Task: estimate the r2SCAN+U result for CsK2Mn(PO4)2 [C2/m].
Answer: volume 14.3 Å³ per atom

Q: What does r2SCAN give for Ir2Al3 [P-3m1]?
A: The hyperbolic spectral bandwidth Δ(ħω) is 0.00 eV and the mean imaginary part of the interband dielectric function from 800 to 2500 nm is 22.